* α-cristobalite SiO2(101) surface with 4.9 single silanol groups per nm², band of the Hf-O stretch of OH bonded to Hf (mixed with the Zr-O stretch of O bonded to Hf and Zr; one mode per cell) at the reacting site after the step Hf-O-H* + ZrCl4 → Hf-O-ZrCl3* + HCl (earlier: HfCl4 binds at O-H and loses Cl as HCl, then H2O replaces the grafted group's Cl with OH, releasing HCl (three times)), computational cell 1.6 nm² in area: PBEsol (remark: not checked against measurements; the product may have lower forms; less sure, as it couples to atoms that were held; rough, from few k-points) IR intensity per cell summed over both in-plane directions 510 km/mol